Calculated properties

| Formula | Method | Remark | Result |
|---|---|---|---|
| NbCrN–AlSb(110) interface | r²SCAN with HSE06 band edges | this method failed its lab check | φ_Bn 0.59 eV; φ_Bp 0.98 eV |
| NiAs–AlGaN2(0001) interface | r²SCAN with HSE06 band edges | this method failed its lab check | φ_Bn 1.24 eV; φ_Bp 2.94 eV |
| Nb3Se4 on ZnO(10-10) | r²SCAN with HSE06 band edges | this method failed its lab check | φ_Bn 0.31 eV; φ_Bp 2.19 eV |
| BaGe on Si(001) | r²SCAN with HSE06 band edges | - | φ_Bn 0.13 eV; φ_Bp 0.99 eV |
| LaSe on AlGaN2(000-1) | r²SCAN with HSE06 band edges | this method failed its lab check | φ_Bn 2.53 eV; φ_Bp 1.66 eV |
| SrO(110)/Rh(001) interface | r²SCAN+rVV10 with HSE06 band edges | - | φ_Bn 2.00 eV |
| amorphous Ho0.6Al0.4O1.5/GaN | r²SCAN with hybrid band edges | a learned potential made the glass; this method failed a lab check: barrier for electrons; 4f levels left out | electron tunneling barrier 1.819 eV |
| YAs–AlGaSb2(001) interface | r²SCAN with HSE06 band edges | this method failed a lab check: a barrier's change between two contacts on one III–V crystal; this method failed a lab check: a barrier's change between two nitrides or other such compounds on Si or Ge | φ_Bn 0.30 eV; φ_Bp 0.54 eV |
| Zn–Ge(110) interface | r²SCAN with HSE06 band edges | - | φ_Bn 0.58 eV; φ_Bp 0.07 eV |
| Ho–4H-SiC(0001) interface | r²SCAN with HSE06 band edges | this method failed its lab check; 4f levels left out | φ_Bn 1.36 eV; φ_Bp 1.77 eV |
| junction between (10-11)-oriented Ti5Si3 and (001)-oriented Si | HSE | an idealized interface; the same calculation in r2SCAN failed its lab check | Schottky barrier height for electrons, φ_Bn 0.19 eV; valence-band Schottky barrier 0.96 eV |
| Zn2SnO4(001) (Imma) [spinel (100)] covered by VIr3(100) (Pm-3m) | r²SCAN+rVV10 with HSE06 band edges | this method failed a lab check: a barrier's change between two metals on one substrate | φ_Bn 0.05 eV; φ_Bp 2.77 eV |
| amorphous Zn0.6Si0.4O1.4 on GaN | r²SCAN with hybrid band edges | a learned potential made the glass; this method failed a lab check: barrier for electrons | electron tunneling barrier 1.515 eV |
| Be–BP(110) interface | r²SCAN with HSE06 band edges | this method failed a lab check: a barrier's change between two contacts on one III–V crystal; this method failed a lab check: a barrier's change between two nitrides or other such compounds on Si or Ge | φ_Bn 1.42 eV; φ_Bp 0.53 eV |
| Pt7Cu–GaAs(110) interface | r²SCAN with HSE06 band edges | this method failed its lab check | φ_Bn 0.66 eV; φ_Bp 0.56 eV |
| ScAg–AlGaSb2(001) interface | r²SCAN with HSE06 band edges | this method failed its lab check | φ_Bn 0.19 eV; φ_Bp 0.66 eV |
| MgAl2Se4(0001) (R-3m) covered by NbN(10-11) (P-6m2) | r²SCAN+rVV10 with HSE06 band edges | this method failed a lab check: a barrier's change between two metals on one substrate | φ_Bn 0.03 eV; φ_Bp 1.93 eV |
| TiN(001) on Ta3N5(110) (pseudobrookite structure) | r²SCAN+rVV10 with HSE06 band edges | - | φ_Bn 0.24 eV |
| ML PtSe2 supported on ZrTe2 | r²SCAN+rVV10 with HSE06 band edges | this method failed a lab check: a barrier's change between two contacts, against spectra | φ_Bn 0.904 eV; φ_Bp 0.837 eV |
| ZnO(10-10) (P63mc) covered by Cd(10-10) (P63/mmc) | r²SCAN+rVV10 with HSE06 band edges | this method failed a lab check: a barrier's change between two metals on one substrate | φ_Bn 0.14 eV; φ_Bp 2.38 eV |
| amorphous Hf0.8Si0.2O1.45N0.36/SiGe | r²SCAN with hybrid band edges | a learned potential made the glass; this method failed its lab check | electron tunneling barrier 2.209 eV; hole tunneling barrier 2.201 eV |
| Li2O(111) (Fm-3m) covered by ScAl3(111) (Pm-3m) | r²SCAN+rVV10 with HSE06 band edges | this method failed a lab check: a barrier's change between two metals on one substrate | φ_Bn 2.82 eV; φ_Bp 3.84 eV |
| GeTe(110) (Fm-3m) covered by IrO2(101) (P42/mnm) | r²SCAN+rVV10 with HSE06 band edges | this method failed a lab check: a barrier's change between two metals on one substrate | φ_Bn 0.10 eV; φ_Bp 0.19 eV |
| ML PdSe2 supported on NbN(100) | r²SCAN+rVV10 with HSE06 band edges | the sheet didn't stay whole; this method failed a lab check: a barrier's change between two contacts, against spectra | φ_Bn 0.766 eV; φ_Bp 1.479 eV |
| BAs(110) (F-43m) covered by Co2MnSn(110) (Fm-3m) | r²SCAN+rVV10 with HSE06 band edges | this method failed a lab check: a barrier's change between two metals on one substrate | φ_Bn 1.26 eV; φ_Bp 0.50 eV |
| Fm-3m Rh(100) on P42/mnm GeO2(110) | r²SCAN+rVV10 with HSE06 band edges | this method failed a lab check: a barrier's change between two metals on one substrate | φ_Bn 1.33 eV; φ_Bp 2.42 eV |
| Nb2O5(100) (C2/c) covered by Nb5Si3(101) (I4/mcm) | r²SCAN+rVV10 with HSE06 band edges | this method failed a lab check: a barrier's change between two metals on one substrate | φ_Bn 0.22 eV; φ_Bp 3.89 eV |
| amorphous Ga0.8Sc0.2O1.09N0.27 on GaN | r²SCAN with hybrid band edges | a learned potential made the glass; this method failed a lab check: barrier for electrons | electron tunneling barrier 0.529 eV |
| VPd3–GaN(000-1) interface | r²SCAN with HSE06 band edges | this method failed its lab check | φ_Bn 1.49 eV; φ_Bp 1.66 eV |
| Pd3Sn on AlN(000-1) | r²SCAN with HSE06 band edges | this method failed its lab check | φ_Bn 3.60 eV; φ_Bp 2.01 eV |
| Ag2GeS3(010) (Cmc21) covered by PtSe2(0001) (P-3m1) | r²SCAN+rVV10 with HSE06 band edges | this method failed a lab check: a barrier's change between two metals on one substrate | φ_Bn 0.93 eV; φ_Bp 0.69 eV |
| ZrGe2–Ge(110) interface | r²SCAN with HSE06 band edges | - | φ_Bn 0.59 eV; φ_Bp 0.06 eV |